First-principles data

* amorphous oxide with a metal composition of In:Ga:Zn = 2:1:3, O atom (bonded to 4 Zn; 3.29 Å from the defect) at an O vacancy (charge +2; the missing O was bonded to 2 In and 2 Zn; nearest metals Zn at 1.8 Å, In at 2.6 Å, Zn at 2.6 Å, In at 2.7 Å and In at 3.4 Å): r2SCAN (remark: such values missed their lab check; a learned potential made the glass; includes a lasting rearrangement of the glass) ¹⁷O quadrupole coupling constant (C_Q) 2.85 MHz, asymmetry parameter of the nuclear quadrupole interaction 0.55
* CuCl2(s) in C2/m, etch reaction CuCl2(s) + 2 iPrOH(g) → Cu(OiPr)2(g) + 2 HCl(g): HSE06-D3(BJ)//r2SCAN+rVV10 (remark: only r2SCAN+rVV10 has a lab check's verdict) overall energy of reaction per atom etched 3.60 eV